{"formula": "ordered W₀.₅Mo₀.₅N", "sg": "Cm", "xc": "LDA", "E_form [eV per atom]": -0.75}
{"formula": "Al3 As1 P2", "sg": "Imm2", "xc": "PBE", "remark": "doubtful", "electron effective mass m* [m_0]": 0.33}
{"formula": "perovskite rubidium manganese fluoride", "sg": "Pm-3m", "xc": "PBEsol", "remark": "doubtful", "harmonic mean of the directional hole effective masses [m_0]": 2.913}
{"formula": "hcp cadmium", "sg": "P6₃/mmc", "case": "uniaxial [11-20] strain of +0.75%", "xc": "PET-MAD-S 1.6 (machine-learned potential)", "E(ε) − E(0) [meV per atom]": 0.097, "axial stress under uniaxial loading (tensile positive) [GPa]": 0.083}
{"formula": "Mo1 O6 Te1 Zn1", "case": "2D sheet", "xc": "BLYP", "electron affinity [eV]": 4.57}
{"formula": "Sr3Ga3Si2TaO14", "sg": "P321", "xc": "r2SCAN", "E_form [eV per atom]": -2.93}
{"formula": "Cr1 Ta1 Te4", "sg": "P2/m", "xc": "rev-vdW-DF2", "E_form [eV per atom]": -0.22}
{"formula": "Cl6 Cu1 Fe1 K2", "sg": "P4/mmm", "xc": "PBE", "remark": "doubtful", "maximum local spin moment [μ_B]": 3.665}
{"formula": "S2 Se2 Sn1 Zr1", "case": "2D sheet, in-plane strain: +1.5%, biaxial", "xc": "PET-MAD-S 1.6 (machine-learned potential)", "E(ε) − E(0) [meV per atom]": 4.520, "average in-plane stress σ_2D (+ tensile, − compressive) [N/m]": 1.151}
{"formula": "Pt3 Ru5", "sg": "P-6m2", "case": "+2.4% equibiaxial strain in (0001)", "xc": "r2SCAN", "atomic volume [Å³ per atom]": 14.7}
{"formula": "C3 Nb1 Ta2 V1", "sg": "R3m", "case": "5 GPa", "xc": "MACE-MPA-0 (machine-learned potential)", "atomic volume [Å³ per atom]": 11.6}
{"formula": "Bi2 Fe1 O6 Sc1", "sg": "R3", "xc": "PBE", "cell parameter a [Å]": 5.714, "cell length c [Å]": 14.40, "crystallographic density D_x [g/cm3]": 7.519, "avg. NN distance r_NN [Å]": 2.071, "shortest bond length from Fe to its first coordination sphere [Å]": 1.980, "maximum first-shell bond length around iron [Å]": 2.199}
{"formula": "ordered W₀.₅Mo₀.₅O₃", "sg": "P4cc", "xc": "CHGNet 0.3.0 (machine-learned potential)", "remark": "doubtful", "atomic volume [Å³ per atom]": 14.5}
{"formula": "C6 Si5 Sn1", "sg": "P3m1", "xc": "GFN1-xTB (tight binding)", "electron effective mass m* [m_0]": 0.74}
{"formula": "Al2 Li3", "sg": "R-3m", "case": "+3% biaxial (0001) strain at constant perpendicular cell length", "xc": "SCAN", "electronic density of states near the Fermi level (within about 0.2 eV) [states/eV per atom]": 0.194}
{"formula": "O6 Ru1 Sr2 Zr1", "sg": "C2/m", "xc": "PBE", "cell parameter a [Å]": 9.888, "b [Å]": 5.715, "cell length c [Å]": 5.755, "crystallographic density D_x [g/cm3]": 5.804, "avg. NN distance r_NN [Å]": 2.123, "β (conventional cell) [deg]": 125.4}
{"formula": "ordered Cs₀.₅Rb₀.₅Cl", "sg": "P4/mmm", "case": "-1% equibiaxial strain in (001)", "xc": "PBE", "cell parameter a [Å]": 4.062, "cell length c [Å]": 8.248, "crystallographic density D_x [g/cm3]": 3.530, "avg. NN distance r_NN [Å]": 3.511, "shortest bond length from Cl to its first coordination sphere [Å]": 3.486, "maximum first-shell bond length around chlorine [Å]": 4.296}
{"formula": "Pt1 Sn1 Th1", "sg": "F-43m", "xc": "r2SCAN", "lowest zone-center optical phonon frequency (negative if imaginary) [cm-1]": 108.2}
{"formula": "Au2 Cu1 Sn3", "sg": "Cm", "case": "-1% equibiaxial strain in (010)", "xc": "r2SCAN", "cell parameter a [Å]": 12.98, "b [Å]": 4.364, "cell length c [Å]": 9.062, "crystallographic density D_x [g/cm3]": 10.53, "avg. NN distance r_NN [Å]": 2.683, "shortest bond length from Au to its first coordination sphere [Å]": 2.606}
{"formula": "Ni1 Ru3", "sg": "Pmmm", "case": "2.5 GPa", "xc": "PBEsol", "electronic density of states near the Fermi level (within about 0.2 eV) [states/eV per atom]": 1.194, "mean carrier speed at the Fermi energy [10⁵ m/s]": 3.809}
{"formula": "6H-zinc sulfide", "xc": "HSE06@PBE", "theoretical electronic band gap [eV]": 3.20, "experiment": "band gap 3.84 eV (6H)"}
{"formula": "GeSi5", "sg": "P3m1", "case": "on the lattice of SnSi5", "xc": "PBEsol", "avg. NN distance r_NN [Å]": 2.424, "⟨d⟩ from the Ge site to its 4 NNs [Å]": 2.451}
{"formula": "Fe13 Mn3", "sg": "P4/mmm", "xc": "PW91", "remark": "doubtful: it includes the strain energy of another functional's geometry", "E_form [eV per atom]": 0.05}
{"formula": "Al1 In5 P6", "sg": "P-4m2", "case": "6 GPa", "xc": "vdW-DF", "remark": "doubtful: the result may owe much to the strain of another method's geometry", "harmonic mean of the directional hole effective masses [m_0]": 0.235}